Computed values

When a surface As atom (bonded to Ga and 2 In, and to Si of the adsorbate; 0.5 Å below the adsorbate-free surface's top heavy atom) beside reacted Si2Cl6 (split into Cl5Si2 (on As) and Cl (on Ga)) on clean (110) surface of In0.5Ga0.5As (coverage 0.69 × 10¹⁴ cm⁻²) is calculated with HSE06 ΔSCF on r²SCAN+rVV10 geometries (remark: its lab check passed, but had no case like this; the alloy is an ordered stand-in; its calibration, in a metal, may not carry over; other products may be lower), the As 3d5/2 core-level binding energy (CLBE, from the surface's pre-adsorption vacuum level, aligned to one measured peak) is 46.03 eV.

We ran PBEsol ΔSCF on r²SCAN+rVV10 geometries on a surface As atom (bonded to H and 3 In; 0.3 Å below the adsorbate-free surface's top heavy atom) beside the adsorbed product of the step N2H4 → NHNH2* + H* (N2H4 dissociates at a bond to H) on bare InAs(110) (coverage 0.64 per nm²) (remark: its lab check passed, but had no case like this; its calibration, in a metal, may not carry over; the product may have lower forms) and found that its As 3d5/2 core-level binding energy (CLBE, from the surface's pre-adsorption vacuum level, aligned to one measured peak) is 46.01 eV.

We ran HSE06 ΔSCF on r²SCAN+rVV10 geometries on a surface As atom (bonded to 3 Ga, and to Ti of the adsorbate; 0.2 Å below the adsorbate-free surface's top heavy atom) beside the adsorbed product of the step Ti(NMe2)4 → Ti(NMe2)3* + NMe2* on bare GaAs(110) (coverage 0.74 per nm²) (remark: its lab check passed, but had no case like this; its calibration, in a metal, may not carry over; the product may have lower forms) and found that its As 3d5/2 core-level binding energy (CLBE, from the surface's pre-adsorption vacuum level, aligned to one measured peak) is 45.79 eV.

We ran HSE06 ΔSCF on r²SCAN+rVV10 geometries on an As atom (in a molecule with no bond to the surface; bonded to 3 C) of intact adsorbed AsEt3 on α-cristobalite SiO2(101) with 4.9 single silanols per nm² (coverage 0.61 per nm²) (remark: its lab check passed, but had no case like this; its calibration, in a metal, may not carry over) and found that its As 3d5/2 core-level binding energy (CLBE, from the surface's pre-adsorption vacuum level, aligned to one measured peak) is 47.32 eV.